| formula | system | method | remark | mean length of the stretching bonds [Å] | Cartesian force constant between the bond's two atoms (along the bond) [eV/Å²] | share of the named motion in the band [%] |
|---|---|---|---|---|---|---|
| amorphous SiO2 with 4.1 OH per nm² | band of the Si-C stretch of C bonded to two C and Si (mixed with the C-C stretch of CH bonded to two C; bend of CH bonded to two C; one mode per cell) at the reacting site after the step O-H* + SiPh(OMe)3 → O-SiPh(OMe)2* + MeOH, 1.5 nm² cell | r²SCAN+rVV10 | one small patch, and a learned potential made the glass; the product may have lower forms | 1.833 | 16.8 | 33 |